gallium arsenide (GaAs), vacancy–Zn complex (V_As–Zn_Ga), charge +1, spin 1/2, about Cs symmetry, nucleus: Ga with 4 As at 2.45 to 2.47 Å, 4.03 Å from the atom with the most spin, mean of 2 alike
functional: r2SCAN on HSE06 geometries
remark: this charge is never the stable one; the isotropic part lacks core polarization; in a test radical the isotropic part was over 25% off the all-electron value
isotropic hf interaction constant a of ⁶⁹Ga: 55.8 MHz
dipolar hyperfine coupling T(⁶⁹Ga) (A∥ = A_iso + 2T): 4.73 MHz

gallium nitride (GaN), H–Li complex (H_i–Li_Ga), charge 0, spin 1/2, about Cs symmetry, nucleus: Ga with 4 N at 1.93 to 1.98 Å and 1 Li at 2.69 Å, 1.98 Å from the atom with the most spin
functional: DD-PBE0 on HSE06 geometries
remark: the isotropic part lacks core polarization
isotropic hf interaction constant a of ⁶⁹Ga: -91.4 MHz
dipolar hyperfine coupling T(⁶⁹Ga) (A∥ = A_iso + 2T): 2.37 MHz

beta-gallium oxide, Zn–Al complex (Zn_Ga–Al_Ga), charge 0, spin 1/2, on the Ga site with 4 O at a mean 1.84 Å and the Ga site with 6 O at a mean 2.00 Å, about C1 symmetry, nucleus: Ga with 4 O at 1.83 to 1.86 Å, 3.22 Å from the atom with the most spin
functional: PBEsol on HSE06 geometries
remark: the isotropic part lacks core polarization
isotropic hf interaction constant a of ⁶⁹Ga: -23.0 MHz
dipolar hyperfine coupling T(⁶⁹Ga) (A∥ = A_iso + 2T): 0.71 MHz

zinc-blende GaP (space group F-43m), Mg on Ga's site next to interstitial H, charge -1, spin 1/2, about Cs symmetry, nucleus: Ga with 4 P at 2.37 to 2.49 Å, with the most spin
functional: PBEsol on HSE06 geometries
remark: this charge is never the stable one; the isotropic part lacks core polarization
isotropic hf interaction constant a of ⁶⁹Ga: 1300 MHz
dipolar hyperfine coupling T(⁶⁹Ga) (A∥ = A_iso + 2T): 37.6 MHz

rutile tin dioxide (space group P42/mnm), In–Ga complex (In_Sn–Ga_Sn), charge -1, spin 1/2, about Cs symmetry, nucleus: Ga with 6 O at 1.91 to 2.13 Å, part of the defect, 2.13 Å from the atom with the most spin
functional: DFT-HSE06
remark: the isotropic part lacks core polarization
isotropic hf interaction constant a of ⁶⁹Ga: -35.8 MHz
dipolar hyperfine coupling T(⁶⁹Ga) (A∥ = A_iso + 2T): 0.23 MHz